{"formula": "amorphous SiO2 with 4.1 OH per nm²", "case": "reaction O-[C3H9Si]* + InCp → O-In* + [C3H9Si]C5H5 (InCp = (cyclopentadienyl)indium) at a full inhibitor layer of (dimethylamino)trimethylsilane (bound by SiMe3(NMe2) + H* → SiC3H9* + C2H7N; 2.8 per nm²), less one molecule per cell,, 1.45 nm² cell", "xc": "r²SCAN+rVV10", "remark": "one patch of a glass that a learned potential made; the slab has a lower form", "net Bader charge of the reacting O atom at the TS [e]": -1.61, "net Bader charge of the reacting Si atom at the TS [e]": 2.82, "net Bader charge of the reacting In atom at the TS [e]": 0.74, "net Bader charge of the reacting C atom at the TS [e]": -0.32}
{"formula": "bare Mo(110) surface", "case": "reaction [C5H7O2]* + MoCp2H2 → H* + [C5H7O2]MoH(C5H5)2* (MoCp2H2 = bis(cyclopentadienyl)dihydridomolybdenum) at a full inhibitor layer of acetylacetone (enol) (bound by Hacac → C5H7O2* + ½ H2; 3.3 per nm²), less one molecule per cell,, 1.54 nm² cell", "xc": "rev-vdW-DF2//r²SCAN+rVV10", "remark": "not checked against measurements; from a constrained structure, not a true saddle", "transition-state energy relative to the separated reactants [eV]": 4.46, "activation energy from the adsorbed state [eV]": 5.15}